DFT results

free-standing (101) slab of polar orthorhombic (Pca21) Hf0.5Zr0.5O2 with 8 cation layers, polar axis: c, ordering: alternate Hf and Zr planes, cell area: 37 Å², adsorbed per face: 3 H2O/cell, positive-to-negative face transfer: 1 H⁺/cell by r²SCAN+rVV10 (remark: not checked against measurements) => mean Bader charge of H2O bound to no cations (at the polarization's negative face) -0.02 e, mean bond length of H2O bound to 1 cation (at the polarization's negative face) 2.31 Å, mean Bader charge of H2O bound to 1 cation (at the polarization's negative face) 0.04 e